DFT results

Within r²SCAN0, ordered Sc₀.₅In₀.₁₂₅Al₀.₁₂₅Ga₀.₂₅N (P2/m) (remark: doubtful: it includes the strain energy of another functional's geometry) is found to have a ΔE_mix vs. P2/m Sc₄InAl₃N₈ and P2/m Sc₄InGa₃N₈ of 2.413 meV per atom.